DFT results

AlWO₃(OH)₃ (P6₃, No. 173), (213̄0) surface plane; r²SCAN+rVV10; surface energy γ 0.86 J/m²
ZrSn₂ (Fddd, No. 70), (011) surface plane, slab: large; r2SCAN; meta-GGA (r2SCAN) adsorption energy for *H -0.38 eV; meta-GGA (r2SCAN) adsorption energy for *N -1.22 eV; difference in adsorption energies (H minus N) at the r²SCAN level 0.84 eV
rhombohedral Bi₂Te₃, (0001) surface plane; r²SCAN+rVV10; surface energy γ 0.15 J/m²
VWNi₂B₂ (Pmn2₁, No. 31), (120) surface plane, spin-restricted; r2SCAN; work function φ 4.96 eV
SbO(PO₄) (C2/c, No. 15); HSE06; minimum direct CB1–CB2 splitting near the CBM (HSE06, up to 5 eV) 2.58 eV
Ta₃Ru₈Sn₅ (P4/mmm, No. 123); r2SCAN; E_form -0.26 eV atom⁻¹
Y₃CuSiS₇ (P6₃, No. 173), (101̄0) surface plane; r2SCAN; surface energy γ 0.67 J/m²
Ca4Ga2PaTaO12 (P-1), (112) surface; r2SCAN; surface energy γ 1.14 J/m²